At the a learned potential (on structures that it relaxed and DFT didn't) level, rhombohedral CaBa<sub>2</sub>Cs<sub>6</sub>I<sub>12</sub> (No. 148) (ion: I, by: vacancy, directions: 1) shows an I vacancy migration barrier along the lowest-energy path (machine-learning potential) of 0.40 eV.